Computed values

According to GGA-PBEsol, Zn3HgSTe3 (Amm2, no. 38) has a frequency of the lowest Γ-point optical mode (negative values denote imaginary frequencies) of 27.45 cm⁻¹.

At the PET-MAD-S 1.6 (machine-learned potential) level, Ru4YP2 (P4_2/mnm, no. 136) shows a frequency of the lowest Γ-point optical mode (negative values denote imaginary frequencies) of 20.58 cm⁻¹.

According to PET-OMAD-S (machine-learned potential), BiKSeTe (R3m, no. 160) has a frequency of the lowest Γ-point optical mode (negative values denote imaginary frequencies) of 69.62 cm⁻¹.

At the MACE-MPA-0 (machine-learned potential) level, Cu6Pd5Fe (Immm, no. 71) shows a frequency of the lowest Γ-point optical mode (negative values denote imaginary frequencies) of 78.26 cm⁻¹.

According to GGA-PBEsol, Zr2Sn (P4/nmm) has a frequency of the lowest Γ-point optical mode (negative values denote imaginary frequencies) of 77.46 cm⁻¹.

According to GGA-PBEsol, ZnRh2Ba (R3m, no. 160) has a frequency of the lowest Γ-point optical mode (negative values denote imaginary frequencies) of 47.45 cm⁻¹.

At the PET-OMat-S+D3(BJ) (machine-learned potential) level, Pt2Hf2S3Se5 (Cm, no. 8) shows a frequency of the lowest Γ-point optical mode (negative values denote imaginary frequencies) of 58.83 cm⁻¹.

According to PET-OMat-S (machine-learned potential), Ti4CoZn3 (P4/mmm) has a frequency of the lowest Γ-point optical mode (negative values denote imaginary frequencies) of 70.69 cm⁻¹.